Compound  Space group  Functional  Remark  Result
RbMg4SbBi2  No. 123  DFT-LDA  doubtful  mean electronic relative permittivity 12.04; long-wavelength refractive index (mean over directions) 3.469
Rb2SeCl4IBr  I4mm  r2SCAN meta-GGA  -  mean electronic relative permittivity 3.836; long-wavelength refractive index (mean over directions) 1.959; birefringence (extraordinary less ordinary index) 0.226
Rb2TiBr2Cl4  I4/mmm  DFT (PBEsol)  -  mean electronic relative permittivity 3.697; long-wavelength refractive index (mean over directions) 1.923; birefringence (extraordinary less ordinary index) 0.090
ordered KIn0.5Ga0.5H2  No. 38  r2SCAN meta-GGA  doubtful: two programs disagree under PBEsol  mean electronic relative permittivity 5.418; long-wavelength refractive index (mean over directions) 2.328
Hf2ZrSe5S  No. 8  r2SCAN meta-GGA  doubtful  mean electronic relative permittivity 10.71; long-wavelength refractive index (mean over directions) 3.273
ordered K0.5Rb0.5BrF  No. 107  r²SCAN+D4  -  mean electronic relative permittivity 2.695; long-wavelength refractive index (mean over directions) 1.641; birefringence (extraordinary less ordinary index) 0.407
BaHBrCl  No. 6  N12  -  mean electronic relative permittivity 3.080; long-wavelength refractive index (mean over directions) 1.755
Ba6ZrTe3Se5  Fmm2  r²SCAN+D3(BJ)-ATM  -  mean electronic relative permittivity 5.183; long-wavelength refractive index (mean over directions) 2.276